## V7ZnBa24O40 in I-4m2
r2SCAN+U results
density: 5.75 g/cc
energy above the convex hull of competing phases: 10 meV atom⁻¹

## RhDyH2 in P4/mmm
DFT-r2SCAN results
density: 9.74 g/cc
energy above the convex hull of competing phases: 60 meV atom⁻¹
DOS at EF: 0.32 per eV per atom